Calculated properties

Compound & Symmetry & Theory & Result & expt. \\
\hline
BiSbTe$_3$ & R3m, No. 160 & PBE+D3(BJ) & volume per atom 32.4 Å³/atom & - \\
chalcopyrite AgGaS2 & I-42d & r2SCAN meta-GGA & cell parameter a 5.749 Å; unit-cell edge length c 10.40 Å & a = 5.755 Å \\